Simulation summary

The Ni$_{\mathrm{Ga}}$ defect in CuAu-ordered GaAlAs$_2$ (alloy with an ordered atomic arrangement) was studied in DD-RSH-CAM, where its minimum Ni–As interatomic distance in charge state 0 equals 2.47 angstrom, its off-centre displacement of the Ni atom at charge 0 equals 0.08 angstrom, its minimum Ni–As interatomic distance in charge state -1 equals 2.47 angstrom and its off-centre displacement of the Ni atom at charge -1 equals 0.08 angstrom.